{"compound": "Ca2La3Pt2", "space_group": "C2/m, no. 12", "method": "r²SCAN", "width of hyperbolic range [eV]": 0.00, "mean interband ε2 from 800 to 2500 nm": 38}